DFT (r2SCAN) run on Ga4AlAs4Sb [P1], neutral H interstitial, 30-atom cell finished: calculated widest gap near the Fermi level = 0.810 eV, calculated gap between filled and empty levels = 0.000 eV